Computed values

## zinc-blende MgSe in No. 216, shear strain of +1.12% between the [001] and [110] directions
HSE06 hybrid DFT results
electron effective mass m*: 0.20 mₑ

## C20H18 in No. 5, +2.4% biaxial strain parallel to (001)
r²SCAN+D3(BJ) results
electron effective mass m*: 3.49 mₑ

## Ba2La2O5 in No. 123, using the Ba2Y2O5 cell parameters
HSE06 hybrid DFT results
electron effective mass m*: 0.65 mₑ

## Ba4Hf3SnO12 in No. 123
r2SCAN meta-GGA results
electron effective mass m*: 0.59 mₑ

## Zn3P2O8 in P-1
r²SCAN+D4 results
electron effective mass m*: 0.43 mₑ

## C2N2Se3 in No. 62, under 1 GPa pressure
r²SCAN+D3(BJ) results
electron effective mass m*: 0.66 mₑ

## Bi2Te3 in No. 164, +1% biaxial strain parallel to (0001)
mBEEF results
electron effective mass m*: 0.13 mₑ
measured: unstrained Bi2Te3 (tetradymite, R-3m): electron mass 0.58 m_e (density-of-states)

## HfTiMo2O10 in P-1, +0.8% uniaxial strain along [001]
r²SCAN+rVV10 results
electron effective mass m*: 1.20 mₑ